Simulation summary

- HfO2 [Pca21], C on O's site next to Mg on Hf's site, charge +2, at a 3-fold site of O, C1 symmetry, local vibrational mode: the 3rd highest of 3: HSE06 at r2SCAN's lattice (remark: its lab check passed, but had no case like this; may lie within the host's longitudinal optical band) vibrational frequency in the harmonic approximation 820 cm⁻¹
- bare GaN(10-10), band of the antisymmetric Ga-N stretch of N bonded to three Ga and Si (mixed with the Ga-N stretch of N bonded to two C and Ga; the lower in wavenumber of 2 such; one mode per cell) at the reacting site after the step SiMe3(NMe2) → SiMe3* + NMe2*, 1.0 nm² cell: rev-vdW-DF2 (remark: the product may have lower forms) vibrational frequency in the harmonic approximation 523 cm⁻¹
- a-SiO2 terminated by OH at an areal density of 4.1 nm⁻², band of the antisymmetric Hf-Cl stretch of Cl bonded to Hf (one mode per cell) at the reacting site after the step O-H* + HfCl4 → O-HfCl3* + HCl, 1.5 nm² cell: rev-vdW-DF2 (remark: such values missed their lab check in r2SCAN+rVV10; one small patch, and a learned potential made the glass; the product may have lower forms; less sure, as it couples to atoms that were held) vibrational frequency in the harmonic approximation 321 cm⁻¹
- clean Mo(110), band of the C-C stretch of CH3 bonded to C (mixed with the bend of CH bonded to two C and O; rock of CH3 bonded to C; the higher in wavenumber of 2 such; one mode per cell) at the reacting site after the step AlMe2(OiPr) → AlMe(OiPr)* + Me*, 1.1 nm² cell: rev-vdW-DF2 (remark: such values missed their lab check in r2SCAN+rVV10; the product may have lower forms) vibrational frequency in the harmonic approximation 1118 cm⁻¹
- Si(100)-(2×1), with one OH and one H on each dimer, and every OH on the same side of the row, band of the Hf-Cl stretch of Cl bonded to Hf (3 modes per cell) at the reacting site before the step O-H* + O-HfCl3* → (O)2HfCl2* + HCl (earlier: HfCl4 binds at O-H and loses Cl as HCl), 1.2 nm² cell: GGA-PBEsol intensity-weighted harmonic frequency ΣI_iω_i/ΣI_i 362 cm⁻¹
- Ru(0001), with a quarter layer of O in hcp hollows (2×2), band of the skeletal bend at N bonded to two C and two Ru (mixed with the antisymmetric Ru-N stretch of N bonded to two C and two Ru; the 2nd highest in wavenumber of 3 such; one mode per cell) at the reacting site after the step Ti(NMe2)4 → Ti(NMe2)3* + NMe2*, 1.0 nm² cell: GGA-PBEsol (remark: such values missed their lab check in r2SCAN+rVV10; the product may have lower forms) vibrational frequency in the harmonic approximation 439 cm⁻¹
- NH2/NH-terminated β-Si3N4(0001) (6.0 NH2 nm⁻², 6.0 NH nm⁻²), loss peak (mostly the antisymmetric N-H stretch of weakly hydrogen-bonded NH2 bonded to Si) in the infrared difference spectrum (after less before, reacting groups only, field normal to the surface, 20 cm-1 line width) of the step N-H* + Si(nPr)(OMe)3 → N-Si(nPr)(OMe)2* + MeOH, 1.5 nm² cell: r2SCAN+rVV10 (remark: such values missed their lab check in r2SCAN+rVV10; the product may have lower forms) vibrational frequency in the harmonic approximation 3605 cm⁻¹
- a-InGaZnO4 terminated by OH at an areal density of 6.9 nm⁻², band of the symmetric C-H stretch of CH3 bonded to C (3 modes per cell) at the reacting site before the step O-H* + O-SiH2(NHtBu)* → (O)2SiH2* + tBuNH2 (earlier: SiH2(NHtBu)2 binds at O-H and loses NHtBu as tBuNH2), 1.2 nm² cell: GGA-PBEsol (remark: such values missed their lab check in r2SCAN+rVV10; one small patch, and a learned potential made the glass) intensity-weighted harmonic frequency ΣI_iω_i/ΣI_i 2933 cm⁻¹
- 3C-SiC, (B_Si + B_Si) complex, 3C polytype, charge -1, Cs symmetry, local vibrational mode: the 2nd highest of 4, mostly of atoms other than the defect's B and B, in a phonon gap: HSE06 at r2SCAN's lattice (remark: its lab check passed, but had no case like this) vibrational frequency in the harmonic approximation 719 cm⁻¹